First-principles data

GGA-PBEsol predicts that TaCu [P4/mmm] has a volume of 14.6 Å³/atom.
SevenNet-l3i5 (machine-learned potential) gives Au6In5 [C2/m] (-1.5% uniaxial strain along [100]) (remark: doubtful: it relaxed to a cell whose proportions differ from the given one's by over 8%) a volume of 22.1 Å³/atom.